Simulation summary

Compound; System; Functional; Remark; Segregation energy relative to the most stable site in bulk Ru (negative = favourable) [eV]
indium diffusion along the CSL heterointerface of Ru(0001) and Ti-terminated TiN(111); 16:13 lattice match, 13.9° rotation, strains of 0.3% and 0.3% in TiN; RPBE; "the same calculation in r2SCAN missed its lab check; an idealized interface"; -0.71
boundary diffusion of In in hcp Ru along the (10-11)[1-210] symmetric tilt boundary; -; DFT-r2SCAN; this method missed its lab check; -0.34